Calculated properties

Within HSE06+D3, rhombohedral Al1 Ge1 Se3 [R-3, no. 148] is found to have a volume of 21.9 Å^3/atom.
the orthorhombic Ni2 P1 Tb1 (211) surface [Pnma, no. 62] (no spin) was studied in r2SCAN, where its vacuum work function equals 3.42 eV.
Within r2SCAN+rVV10, rhombohedral Cd1 F6 Ni1 [R-3, no. 148] is found to have a net spin moment of 0.00 Bohr magnetons per atom.
Within r2SCAN, the neutral N vacancy in tetragonal Hf12 Mo4 N15 [P4/mmm, no. 123] is found to have a net magnetic moment of the vacancy supercell relative to the pristine supercell of 1.47 μB.
PtGe3O8 [P2] was studied in r2SCAN, where its shear modulus of elasticity equals 139 GPa and its Young's modulus of elasticity equals 353 GPa.
the hexagonal Laves phase MgCo2 (10-10) surface was studied in PET-MAD, where its adsorption energy of intact N2 from a machine-learned potential, with geometries optimized by the same potential equals -1.30 eV.
Within r2SCAN, the cubic Al1 N1 Y3 (210) surface [Pm-3m, no. 221] is found to have a vacuum work function of 3.17 eV.
Lu4Zr3O10SCl2 [Pm] was studied in r2SCAN+rVV10, where its volume equals 14.2 Å^3/atom.
Within HSE06, monoclinic Na1 Se2 Si1 [P2/m, no. 10] is found to have a calculated E_g (direct) of 1.83 eV and a calculated E_g (with SOC) of 1.81 eV.
Within r2SCAN, the hexagonal N4 Tl3 Zr6 (0001) surface [P63/mmc, no. 194] is found to have a surface energy per unit area of 0.41 J m⁻².
Within r2SCAN, trigonal Bi2 Co1 Zr1 [P3m1, no. 156] is found to have a net spin moment of 0.00 Bohr magnetons per atom.
Within r2SCAN+D4, monoclinic Te3 Th1 [P21/m, no. 11] is found to have a B_0 of 24 GPa.